When Ag3Sn in Pmmn (D0a structure, axes b < c < a, in tension along [100], other stresses relaxed) is calculated with r2SCAN, the smallest silver–silver separation at maximum stress between atoms that were neighbours at zero strain is 2.93 angstrom, the max. Ag-Ag interatomic distance at max. stress (zero-strain neighbor list) is 3.30 angstrom, the shortest Ag–Sn bond length at peak stress among bonds present in the unstrained crystal is 2.93 angstrom and the d_max(Ag–Sn) at peak stress over pairs that are neighbors at zero strain is 3.30 angstrom.